Within r2SCAN+rVV10, the ligand transfer F* + SiCl4 → Cl* + SiFCl3, which hands Cl to a top Zr atom (originally bonded to 5 F and 3 O; already with 2 Cl in place of as many F) on m-ZrO₂(1̄11) fluorinated to 18.0 F per nm² (1.33 nm² supercell) (remark: the starting surface has a lower form; the surface is metastable, as it has a lower form) is found to have a length of the new Cl-Zr bond in the product of 2.61 Å.